DFT results

r2SCAN+rVV10 run on C12H22Cl2MgN10O6 (P-1) finished: formation energy per atom = -0.5 eV per atom
r²SCAN run on DyCo3B2 (P6/mmm) finished: formation energy per atom = -0.4 eV per atom